Simulation summary

PBEsol ΔSCF on r²SCAN+rVV10 geometries run on bare 4H-SiC(11-20), N atom (bonded to 2 C and Hf, and to Si of the surface; one of 3 alike) of intact adsorbed Hf(NMe2)4, coverage 0.93 per nm² (remark: not checked against measurements; partly dissociated, with a bond stretched by over 18%) finished: N 1s XPS chemical shift vs. N bonded to 2 C and one Hf in gaseous tetrakis(dimethylamido)hafnium = 2.00 eV
ωB97M-V/C-PCM//B3LYP-D4 run on silicon cluster Si(SiH₃)F₂-H: Si-H cleavage by aqueous HF₂⁻ with NH₄⁺, 3 extra explicit H2O, [preassociated etchant] = 1 M, associative mechanism (remark: this method missed its lab check; the change with temperature is unreliable) finished: per-bond log10 TST rate (rate in s⁻¹) for 1 M preassociated etchant at T = 80 °C = 5.1
PBEsol on r²SCAN geometries run on TiB2 (P6/mmm), Fe migration by the vacancy mechanism, on Ti's site, paired with a vacancy of Ti (remark: not checked against measurements; may not be converged with the cell's size) finished: vacancy–solute binding energy, positive for attraction = 0.12 eV
HSE06 hybrid DFT run on near-interfacial O_i defect in an a-HfO₂/a-InGa₃Zn₂O₈ stack, 6.3 Å into the amorphous InGa3Zn2O8 from interface 1, bonded to 1 Ga + 1 O at charge +1, bonded to 1 Ga + 1 In + 2 Zn at charge -2 (remark: one site in one model; the glass itself may hold the carrier; not converged with the cell's size; this method missed its lab check; includes rebonding) finished: mass-weighted structural difference between the equilibrium geometries in charge states 0 and -2 = 22.1 amu^½ Å
r²SCAN+rVV10 + harmonic transition-state theory on rescaled rev-vdW-DF2 geometries and vibrations run on near-surface diffusion of O away from the bulk in Si/Ti-terminated TiSi(210), axes b < c < a, the most weakly bound atom of an adsorbed layer of 10.3 O atoms/nm² (10 per cell), with the others left on the surface, from its most stable site up to 2.15 Å deep to that on the surface (remark: not checked against measurements) finished: log10 k (k in s⁻¹) at 200 °C = 1.4, log10 k (k in s⁻¹) at 300 °C = 3.5, log10 k (k in s⁻¹) at 400 °C = 4.9
DD-PBE0 on HSE06 geometries run on α-aluminium oxide, Mg atom occupying an Al lattice site next to an Y atom occupying an Al lattice site, charge +1, spin 1, about C1 symmetry, nucleus: O with 2 Al at 1.91 to 1.93 Å, 1 Mg at 2.00 Å, 1 Y at 2.12 Å and 1 O at 2.16 Å, 2.62 Å from the atom with the most spin finished: isotropic hyperfine interaction with the oxygen-17 nucleus = -39.5 MHz, A_dip(¹⁷O) (A∥ = A_iso + 2A_dip) = -25.2 MHz, ¹⁷O C_Q = -4.84 MHz, Voronoi atomic spin population ρ = 0.304 electrons
r2SCAN meta-GGA run on a-InZnO (In:Zn = 1:1), O atom (bonded to 1 In and 3 Zn; 3.58 Å from the defect) at an O vacancy holding one H (charge -1; as H on metal; the missing O was bonded to 1 In and 2 Zn; nearest metals Zn at 1.7 Å, Zn at 1.9 Å, In at 2.1 Å, Zn at 3.3 Å and Zn at 3.5 Å) (remark: not checked against measurements; a learned potential made the glass; it may ionize in a larger cell; metals trap two of the electrons, and in HSE06 such forms are almost never as stable as charge +1; without the cell's charged background, about 0.2 eV higher per unit of positive charge; with the core hole its sign may differ) finished: O 1s BE shift (initial state only) vs. mean O BE of the defect-free film = -0.22 eV, change in the atom's initial-state O 1s binding energy on introducing the defect = -0.33 eV
RPBE on r²SCAN+rVV10 geometries run on short-circuited capacitor of tetragonal P4mm PbTiO₃(001) with Ru-terminated RuAl(001) electrodes, film of 16 cation layers, bottom termination TiO₂, top termination PbO, CsCl-structure RuAl electrodes matched to the film lattice, ideal abrupt interfaces, single-domain (remark: not checked against measurements; the electrode is strained by up to 8.0%; carriers spilled into the film in r2SCAN+rVV10, so barriers and fields reflect a pinned band edge, not the interface) finished: Δ[(φ_n,top + φ_n,bottom)/2] between polarization states (up − down) = 0.49 eV
RPBE on r²SCAN+rVV10 geometries run on short-circuited Ag(111)/HfO₂(111)/Ag(111) capacitor with the film in the ferroelectric Pca2_1 phase, 6 cation monolayers, single-domain state, abrupt contacts to face-centred cubic Ag strained onto the film, P defined relative to centrosymmetric cubic fluorite (remark: the same calculation in HSE06 missed its lab check; the electrode is strained by up to 7.0%; an electrode reconstructed) finished: electron barrier height for polarization directed away from the interface = 1.79 eV, electron injection barrier at the electrode to which the polarization points = 1.21 eV, hole Schottky barrier height with polarization pointing away from the interface = 2.74 eV, hole Schottky barrier height with polarization pointing toward the interface = 3.32 eV
r²SCAN+rVV10 run on octafluorocyclobutane adsorbed on aminated monoclinic HfO2(001), with 3.8 bridging NH2 and 3.8 bridging OH per nm², molecularly adsorbed at 0.95 per nm² (remark: the surface is metastable, as it has a lower form) finished: Bader charge on the adsorbate (net, positive for electron loss) = -0.04 e, adsorption-induced vacuum level shift = -0.11 eV
rev-vdW-DF2//r²SCAN+rVV10 run on clean Ge(001)-2×1 at an in-plane strain of −3.0%, neutral Bi atom on Ge's site, cell cross-section 1.20 nm² parallel to the surface (remark: r2SCAN+rVV10 missed its lab check) finished: segregation energy to the 2nd atomic layer from the 9th (negative = energetically favored) = -1.15 eV, segregation energy from layer 9 to layer 3 (between dimer rows), negative if favorable = -0.39 eV, fourth-layer segregation energy between the dimer rows, referenced to the ninth layer, negative if favourable = -0.34 eV, segregation energy from the ninth to the fourth atomic layer (under a dimer row), negative if favourable = -0.29 eV, E_seg, 9th → 6th layer (negative if favorable) = -0.15 eV
LAK on r²SCAN geometries run on a-In–Ga–Zn–O with cation ratio In:Ga:Zn = 1:1:4, O atom (bonded to 1 Ga and 2 Zn at 1.85 to 1.91 Å), sample 6, generated by quenching, no defect introduced (remark: such values missed their lab check; a learned potential made the glass) finished: ¹⁷O QCC (C_Q) = 4.38 MHz
HSE06-D3(BJ)//r²SCAN+rVV10 run on H/Ge(111) at a coverage of one H on every top-layer Ge atom, etch step (*Ge)3GeH + Cl2(g) → (*Ge)2GeHCl + *GeCl (Cl2 breaking the Ge-Ge back bond), computational cell spanning 1.25 nm² in the surface plane (remark: its k-points omit Γ, so the gap may be too wide) finished: calculated band gap of the thin slab before the reaction step, including surface states = 1.82 eV, highest occupied level of the slab relative to the vacuum level before reaction = -4.86 eV, slab LUMO energy vs. vacuum before the reaction step = -3.04 eV
r²SCAN-D4//ωB97X-D3(BJ) run on gas-phase dissociative ionization e⁻ + NbCl5(OMe2) → NbCl4(OMe2) + Cl⁺ + 2 e⁻ (remark: not checked against measurements) finished: reaction threshold energy from thermochemistry at 0 K = 16.12 eV
RPBE ΔSCF on r²SCAN+rVV10 geometries run on bare TiN(100), Cl atom (bonded to Ti of the surface) of reacted PCl3 (split into Cl2P (on Ti) and Cl (on Ti)), coverage 0.86 per nm² (remark: not checked against measurements; other products may be lower) finished: Cl 2p3/2 BE shift (after adding the work function of the surface without adsorbates, reference: Cl attached to P in PCl₃ vapor) = -5.67 eV
BEEF-vdW on rescaled rev-vdW-DF2 geometries run on atomic nitrogen incorporated interstitially just below the Al-terminated (110) facet of Al₃Ta, 1.4 N atoms/nm², lowest-energy site 2.15–5 Å below the surface (remark: the same calculation in rev-vdW-DF2 missed its lab check on pure metals) finished: ΔE_abs for NH₃(g) → N(abs) + 3/2 H₂(g) (negative if exothermic) = 1.45 eV, energy relative to the adsorbed state N* = 1.37 eV
RPBE on r²SCAN+rVV10 geometries run on MFM capacitor at 0 V (ferroelectric: tetragonal P4mm PbTiO₃ (001), both electrodes: Cr (001)), 16 cation planes thick, ending in TiO2 below and PbO above, bcc Cr strained to fit the film, abrupt single-domain model, polarized away from the top interface (remark: the same calculation in HSE06 missed its lab check; sensitive to the k-mesh; carriers spilled into the film in r2SCAN+rVV10, so barriers and fields reflect a pinned band edge, not the interface) finished: electron barrier height for polarization directed away from the interface = -0.10 eV, electron injection barrier at the electrode to which the polarization points = -0.19 eV, hole Schottky barrier height with polarization pointing away from the interface = 1.86 eV, hole Schottky barrier height with polarization pointing toward the interface = 1.94 eV
r²SCAN+rVV10 run on initially bare tetragonal SrTiO3(001), TiO2-ended, after replacing 7.4 O per nm² by S, simulation cell with a 1.21 nm² cross-section parallel to the surface (remark: a rebuilt layer, which a real surface needn't reach; from a provisional projection) finished: ⟨ICOHP⟩ of intact Ti–O back bonds before modification (lifted surface Ti bearing 3 added S) = -5.66 eV, ICOHP on the modified surface averaged over the intact backbonds to O neighbors of a raised surface Ti bearing 3 added S = -5.96 eV
PBE0-D3(BJ)/SMD//B3LYP-D4 run on the aqueous cleavage of the Si-N bond of SiF3-N(SiH3)2 (a cluster model of silicon nitride) by OH⁻, 6 further explicit waters, etchant at 1 mol/L, associative path (remark: this method missed its lab check; ωB97M-V's Si-N barriers are far below those from measured etch rates) finished: Gibbs energy of activation at 25 °C taken as the largest increase from the reactants or any preceding minimum = 73.5 kJ/mol, per-bond log10 TST rate (rate in s⁻¹) for 1 M etchant at T = 25 °C = -0.1
rev-vdW-DF2 run on the reaction SiH3CH3* → SiH2CH3* + H* on Ru/Si-terminated CsCl-type RuSi(110) precovered with 6.2 CO per nm², 0.97 nm² cell (remark: this method missed its lab check on clean surfaces' barriers) finished: E_TS − E(separately adsorbed products) = 0.93 eV, saddle-point energy with respect to the gaseous reactant = -0.42 eV, ΔE_a,app (covered − clean), with gas-phase reference states = 0.87 eV
harmonic transition-state theory on optB88-vdW//rev-vdW-DF2 run on the reaction SiCl4* → SiCl3* + Cl* on Si-terminated CoSi2(111) precovered with 5.4 Co per nm², 1.12 nm² cell (remark: the same calculation in rev-vdW-DF2 missed its lab check on clean surfaces' barriers; the program warned about an electronic state; the saddle is mainly another motion than the bond's breaking; may be too fast, as any rise to the separated fragments isn't counted) finished: base-10 logarithm of the forward reaction rate constant in s⁻¹ at 200 °C = 9.7, base-10 logarithm of the forward reaction rate constant in s⁻¹ at 300 °C = 10.2, base-10 logarithm of the forward reaction rate constant in s⁻¹ at 400 °C = 10.6, log10 of the reactive sticking coefficient at 300 °C = 0.0
transition-state theory on r²SCAN+rVV10 run on amorphous Na₂Si₂O₅ network, reaction Na-O + H2 → Na-H + H-O of one molecule with one Na-O bond, at one 2.34 Å bond picked for a low transition state and for a low product, with the attacked Na bonded to 4 O, and the leaving O to 1 Si and 3 Na at angles of 101°, 104° and 135° to the bond (remark: not checked against measurements; a learned potential made the glass; other bonds change too; the search is unsure in glasses with a metal; the attacked bond doesn't fully break; no tunnelling or back reaction) finished: common logarithm of the rate constant in s⁻¹ at T = 400 °C, given a molecule neighboring the bond = 3.9, log₁₀ of the pseudo-first-order rate constant per bond in s⁻¹, in equilibrium with gas at 1 bar and 400 °C = -1.0, common logarithm of the rate constant in s⁻¹ at T = 900 °C, given a molecule neighboring the bond = 7.2, log₁₀ of the pseudo-first-order rate constant per bond in s⁻¹, in equilibrium with gas at 1 bar and 900 °C = 2.2
HSE06 on r²SCAN geometries run on amorphous form of InGaZnO₄, O atom (bonded to 2 In and 1 Ga; 3.06 Å from the defect) at an O vacancy with one H 3.5 Å away (charge -1; as H on metal; the missing O was bonded to 3 In and 1 Ga; the metals nearest to the vacant site are In at 1.6 Å, In at 1.8 Å, In at 2.2 Å, Zn at 3.5 Å and Ga at 3.6 Å) (remark: such values missed their lab check; a learned potential made the glass; metals trap two of the electrons, and in HSE06 such forms are almost never as stable as charge +1) finished: ¹⁷O QCC (C_Q) = 4.71 MHz
r²SCAN+rVV10 run on OH-terminated α-cristobalite SiO₂(101) with 4.9 single Si-OH groups per nm², band of the symmetric O-C stretch of CH bonded to two O (mixed with the bend of CH bonded to two O; one mode per cell) at the reacting site after the step O-HfCl3* + HCOOH → O-HfCl2(O2CH)* + HCl (earlier: HfCl4 binds at O-H and loses Cl as HCl), cell covering 1.6 square nanometres (remark: such values missed their lab check in r2SCAN+rVV10; the product may have lower forms) finished: harm. freq. = 1383 cm⁻¹, harmonic wavenumber after deuteration (H → D) = 1330 cm⁻¹
PBEsol with a finer k-mesh on r²SCAN+rVV10 geometries run on short-circuited Rh(111)/Hf₀.₅Zr₀.₅O₂(111)/Rh(111) capacitor with the film in the ferroelectric Pca2_1 phase, 6 cation planes thick, ordered alloy, fcc Rh strained to fit the film, abrupt single-domain model, polarization counted from cubic fluorite, with 1 O removed for each outermost cation at its top interface, polarized away from the top interface (remark: not checked against measurements; includes any change in the interface's reconstruction) finished: O extraction energy from the stoichiometric interface (μ_O from O₂ at 0 K, no correction applied) = 3.34 eV per O removed
PBEsol on r²SCAN+rVV10 geometries run on short-circuited Ru(0001)/HfO₂(111)/Ru(0001) capacitor with a polar Pca2_1 film, 6 cation planes thick, hcp Ru strained to fit the film, abrupt single-domain model, polarization counted from cubic fluorite, with 1/2 O removed and 1/2 N added for each outermost cation at its top interface, at the bottom electrode (remark: the same calculation in r2SCAN+rVV10 missed its lab check; includes any change in the interface's bonding) finished: electron barrier with polarization pointing away from the electrode minus that with it pointing toward the electrode = -0.27 eV
r²SCAN with semicore states run on amorphous Ga-Zn oxide (Ga:Zn = 2:1), O atom (bonded to 2 Ga and 1 Zn at 1.89 to 1.90 Å), defect-free, quenched sample 8 (remark: such values missed their lab check; a learned potential made the glass) finished: ¹⁷O QCC (C_Q) = 5.58 MHz
r²SCAN ΔSCF on r²SCAN+rVV10 geometries run on bare, unpassivated (101̄0) AlN, F atom (in F4Mo; bonded to Mo, and to Al of the surface; F-Mo 2.24 Å, F-surface Al 1.78 Å) of reacted MoF6 (split into F4Mo (on Al and N) and 2 × F (on Al)), coverage = 1.08/nm2 (remark: its lab check passed, but had no case like this; other products may be lower) finished: F 1s core-level binding energy (CLBE, from the surface's pre-adsorption vacuum level, aligned to one measured peak) = 690.39 eV
DFT-LDA run on perovskite cell of 8 BaTiO₃ units with co-substitution of 1 Ti by Sc and 1 O by F, most favorable arrangement found, cell and ions relaxed, space group Cm (No. 8), referred to pseudo-cubic axes a ≤ b ≤ c (remark: the same calculation in r2SCAN+rVV10 missed its lab check; the cell is polar, so this may be a frozen ferroelectric's response) finished: soft-mode frequency ω_s in the a direction = 136 cm⁻¹, b-axis soft-mode frequency = 136 cm⁻¹, soft-mode wavenumber along c = 150 cm⁻¹, ratio of the soft-mode dielectric strength to the ionic permittivity along a = 0.38, relative contribution of the soft mode to the lattice dielectric constant along b = 0.38, soft-mode fraction of the ionic dielectric constant along c = 0.13
DFT (PBEsol) run on Cu substituting for Mo at the tetragonal MoSi₂(110)/N-terminated TiN(111) coincidence interface, one solute per 0.71 nm² of interface, lattice-matched at 4:9 surface cells with a 0.1° twist, mismatch strain of 0.9% and 0.6% taken up by TiN (remark: the same calculation in r2SCAN missed its lab check; an idealized interface, with no sites tried inside the TiN; the fracture surfaces are metastable) finished: free-surface minus interface segregation energy per solute atom (Rice-Wang, negative = embrittling), with the solute on the MoSi₂ fracture surface = -1.90 eV
r2SCAN meta-GGA run on La,W-codoped polar orthorhombic Hf₀.₅Zr₀.₅O₂ (Pca2₁) with 12.5% La and 6.25% W on the cation sites, σ = 0, Hf₁₃Zr₁₃La₄W₂O₆₄ SQS (one configuration), homogeneous P reversal through Pbcm, O anions traversing the metal planes (remark: the same calculation in r2SCAN+rVV10 missed its lab check; real films switch at far lower fields) finished: E_c,int from the path's maximum slope, forward direction = 16.6 MV/cm, intrinsic E_c from the steepest slope of the path (backward) = 21.4 MV/cm
r²SCAN+rVV10 run on layered hexagonal Al₀.₇₅Sc₀.₂₅N held planar, containing substitutional oxygen on 6.25% of anion sites compensated by vacancies on 2.08% of cation sites, in-plane lattice fixed to that of wurtzite (0001) at +2% biaxial strain, one Al₃₅Sc₁₂N₄₅O₃ special quasirandom structure (remark: not checked against measurements) finished: energy relative to the wurtzite film = 161.7 meV per formula unit